Sr$_2$NiRh$_2$ (Cmce, orthorhombic) | DFT (r2SCAN) | net transport spin polarization along the majority-spin direction 0.00 % | minimum plasma energy ħω_p over all directions 0.36 eV | ω$_p$ (maximum over directions) 4.60 eV | ρλ product 23.6 10⁻¹⁶ Ω m² | resistivity–mean free path product along the most favorable axis 13.4 10⁻¹⁶ Ω m² | Fermi velocity (RMS average) 4.20 10⁵ m/s
Mn3Co4Sn (I4/mmm) | DFT (r2SCAN) | net transport spin polarization along the majority-spin direction 88 % | minimum plasma energy ħω_p over all directions 2.76 eV | ω$_p$ (maximum over directions) 3.00 eV | ρλ product 15.8 10⁻¹⁶ Ω m² | resistivity–mean free path product along the most favorable axis 15.8 10⁻¹⁶ Ω m² | product of bulk resistivity and mean free path along the least favourable axis 15.8 10⁻¹⁶ Ω m²
Ti$_2$Ni$_3$Be (P6$_3$/mmc, hexagonal) | DFT (r2SCAN) | net transport spin polarization along the majority-spin direction -31 % | minimum plasma energy ħω_p over all directions 3.21 eV | ω$_p$ (maximum over directions) 4.28 eV | ρλ product 10.7 10⁻¹⁶ Ω m² | resistivity–mean free path product along the most favorable axis 8.0 10⁻¹⁶ Ω m² | product of bulk resistivity and mean free path along the least favourable axis 12.8 10⁻¹⁶ Ω m²
Mn2Co3Si (P-3m1) | DFT (r2SCAN) | net transport spin polarization along the majority-spin direction 100 % | minimum plasma energy ħω_p over all directions 2.91 eV | ω$_p$ (maximum over directions) 3.07 eV | ρλ product 19.0 10⁻¹⁶ Ω m² | resistivity–mean free path product along the most favorable axis 17.9 10⁻¹⁶ Ω m² | product of bulk resistivity and mean free path along the least favourable axis 19.6 10⁻¹⁶ Ω m²
Mn$_3$Co$_4$Al (I4/mmm, tetragonal) | DFT (r2SCAN) | net transport spin polarization along the majority-spin direction 98 % | minimum plasma energy ħω_p over all directions 2.13 eV | ω$_p$ (maximum over directions) 2.44 eV | ρλ product 23.7 10⁻¹⁶ Ω m² | resistivity–mean free path product along the most favorable axis 21.2 10⁻¹⁶ Ω m² | product of bulk resistivity and mean free path along the least favourable axis 30.7 10⁻¹⁶ Ω m²
Heusler Co$_2$TiGe | DFT (r2SCAN) | net transport spin polarization along the majority-spin direction 100 % | minimum plasma energy ħω_p over all directions 2.95 eV | ω$_p$ (maximum over directions) 2.95 eV | ρλ product 26.1 10⁻¹⁶ Ω m² | resistivity–mean free path product along the most favorable axis 26.1 10⁻¹⁶ Ω m² | product of bulk resistivity and mean free path along the least favourable axis 26.1 10⁻¹⁶ Ω m²
NiSi2 (Fm-3m) | DFT (r2SCAN) | net transport spin polarization along the majority-spin direction 0.00 % | minimum plasma energy ħω_p over all directions 5.46 eV | ω$_p$ (maximum over directions) 5.46 eV | ρλ product 13.6 10⁻¹⁶ Ω m² | resistivity–mean free path product along the most favorable axis 13.6 10⁻¹⁶ Ω m² | product of bulk resistivity and mean free path along the least favourable axis 13.6 10⁻¹⁶ Ω m²
Fe$_4$Co$_5$ (I4/mmm, tetragonal) | DFT (r2SCAN) | net transport spin polarization along the majority-spin direction 74 % | minimum plasma energy ħω_p over all directions 6.37 eV | ω$_p$ (maximum over directions) 6.76 eV | ρλ product 9.0 10⁻¹⁶ Ω m² | resistivity–mean free path product along the most favorable axis 7.3 10⁻¹⁶ Ω m² | product of bulk resistivity and mean free path along the least favourable axis 10.2 10⁻¹⁶ Ω m²
Ti3Rh2 (P4/mmm) | DFT (r2SCAN) | net transport spin polarization along the majority-spin direction 0.00 % | minimum plasma energy ħω_p over all directions 2.41 eV | ω$_p$ (maximum over directions) 4.69 eV | ρλ product 10.0 10⁻¹⁶ Ω m² | resistivity–mean free path product along the most favorable axis 7.7 10⁻¹⁶ Ω m² | product of bulk resistivity and mean free path along the least favourable axis 25.0 10⁻¹⁶ Ω m²
FeIr$_4$ (I4/m, tetragonal) | DFT (r2SCAN) | net transport spin polarization along the majority-spin direction 0.00 % | minimum plasma energy ħω_p over all directions 3.59 eV | ω$_p$ (maximum over directions) 3.85 eV | ρλ product 12.3 10⁻¹⁶ Ω m² | resistivity–mean free path product along the most favorable axis 11.5 10⁻¹⁶ Ω m² | product of bulk resistivity and mean free path along the least favourable axis 12.8 10⁻¹⁶ Ω m²
MnCo$_5$Ga$_4$ (R$\bar{3}$m, rhombohedral) | DFT (r2SCAN) | net transport spin polarization along the majority-spin direction 0.00 % | minimum plasma energy ħω_p over all directions 0.98 eV | ω$_p$ (maximum over directions) 4.17 eV | ρλ product 14.4 10⁻¹⁶ Ω m² | resistivity–mean free path product along the most favorable axis 9.8 10⁻¹⁶ Ω m² | product of bulk resistivity and mean free path along the least favourable axis 184.2 10⁻¹⁶ Ω m²
Fe$_3$Co$_4$Ga (P4/mmm, tetragonal) | DFT (r2SCAN) | net transport spin polarization along the majority-spin direction 98 % | minimum plasma energy ħω_p over all directions 5.54 eV | ω$_p$ (maximum over directions) 5.90 eV | ρλ product 14.7 10⁻¹⁶ Ω m² | resistivity–mean free path product along the most favorable axis 14.5 10⁻¹⁶ Ω m² | product of bulk resistivity and mean free path along the least favourable axis 14.9 10⁻¹⁶ Ω m²
Y$_5$MgAl$_3$ (P6$_3$/mcm, hexagonal) | DFT (r2SCAN) | net transport spin polarization along the majority-spin direction 0.00 % | minimum plasma energy ħω_p over all directions 1.81 eV | ω$_p$ (maximum over directions) 2.75 eV | ρλ product 27.7 10⁻¹⁶ Ω m² | resistivity–mean free path product along the most favorable axis 19.3 10⁻¹⁶ Ω m² | product of bulk resistivity and mean free path along the least favourable axis 35.4 10⁻¹⁶ Ω m²
Ho$_3$Fe$_2$Ni$_7$ (R$\bar{3}$m, rhombohedral) | DFT (r2SCAN) | net transport spin polarization along the majority-spin direction 0.00 % | minimum plasma energy ħω_p over all directions 1.66 eV | ω$_p$ (maximum over directions) 2.18 eV | ρλ product 24.8 10⁻¹⁶ Ω m² | resistivity–mean free path product along the most favorable axis 21.2 10⁻¹⁶ Ω m² | product of bulk resistivity and mean free path along the least favourable axis 37.3 10⁻¹⁶ Ω m²
CoCu$_3$Al$_4$ (P4/mmm, tetragonal) | DFT (r2SCAN) | net transport spin polarization along the majority-spin direction 0.00 % | minimum plasma energy ħω_p over all directions 3.06 eV | ω$_p$ (maximum over directions) 5.90 eV | ρλ product 17.4 10⁻¹⁶ Ω m² | resistivity–mean free path product along the most favorable axis 13.7 10⁻¹⁶ Ω m² | product of bulk resistivity and mean free path along the least favourable axis 38.1 10⁻¹⁶ Ω m²
MnCo$_5$Ga$_2$ (I4/mmm, tetragonal) | DFT (r2SCAN) | net transport spin polarization along the majority-spin direction 75 % | minimum plasma energy ħω_p over all directions 4.69 eV | ω$_p$ (maximum over directions) 5.02 eV | ρλ product 13.6 10⁻¹⁶ Ω m² | resistivity–mean free path product along the most favorable axis 12.9 10⁻¹⁶ Ω m² | product of bulk resistivity and mean free path along the least favourable axis 15.2 10⁻¹⁶ Ω m²